Simulation summary

formula; space group; system; theory; onset of strong absorption (10 per μm) [eV]; reflectance at 589 nm [%]; refractive index at 589 nm; extinction coefficient at 589 nm; refractive index at 193 nm; extinction coefficient at 193 nm
Mg3BN3; P4/mmm; -2% biaxial strain in the (001) plane; DFT (r2SCAN); 3.866; 13.40; 2.146; 0.122; 2.305; 0.674